Calculated properties

1. gaseous LaPhCl2: PBE0-D3(BJ) d(La-C), centre to ligand 2.398 Å, d(La-Cl), centre to ligand 2.592 Å, q_IAO of the central La 1.15 e, Bader partial charge on the La centre 2.03 e